Computed values

Compound	Case	Method	Remark	Result
an O vacancy in amorphous InGaZnO4 of low density (4.75 g/cm³)	mean over O sites bonded to 1 Ga + 3 Zn	r²SCAN	a learned potential made the glass; not checked against measurements	energy offset from the mean O site, q = +2 0.10 eV
interstitial H in amorphous In-Ga oxide (In:Ga = 3:1)	mean over O sites bonded to 3 In + 1 Ga	r²SCAN	a learned potential made the glass; not checked against measurements	energy offset from the mean O site, q = +1 0.20 eV
H interstitial in amorphous In-Ga-Zn-O (In:Ga:Zn = 4:2:3)	mean over O[1In+2Zn] environments	r²SCAN	a learned potential made the glass; not checked against measurements	energy offset from the mean O site, q = +1 -0.50 eV
H interstitial in amorphous In-Ga-O (In:Ga = 1:2)	mean over O[1In+3Ga] environments	r²SCAN	a learned potential made the glass; not checked against measurements	energy offset from the mean O site, q = +1 0.23 eV
interstitial H in amorphous In-Ga-Zn oxide (In:Ga:Zn = 10:1:1)	mean over O sites bonded to 4 In	r²SCAN	a learned potential made the glass; not checked against measurements	energy offset from the mean O site, q = +1 0.08 eV
H interstitial in amorphous Ga-Zn-O (Ga:Zn = 1:5)	mean over O[1Ga+2Zn] environments	r²SCAN	a learned potential made the glass; not checked against measurements	energy offset from the mean O site, q = +1 -0.16 eV
vacant O site in amorphous In–Ga–Zn oxide (In:Ga:Zn = 1:1:4)	mean over O[1In+2Zn] environments	r²SCAN	a learned potential made the glass; not checked against measurements	energy offset from the mean O site, q = +2 -0.13 eV
an O vacancy in amorphous In-Ga-Zn oxide (In:Ga:Zn = 2:1:1)	mean over O sites bonded to 2 In + 2 Zn	r²SCAN	a learned potential made the glass; not checked against measurements	energy offset from the mean O site, q = +2 0.03 eV
vacant O site in amorphous In–Ga–Zn oxide (In:Ga:Zn = 3:1:1)	mean over O[1In+2Ga] environments	r²SCAN	a learned potential made the glass; not checked against measurements	energy offset from the mean O site, q = +2 -0.15 eV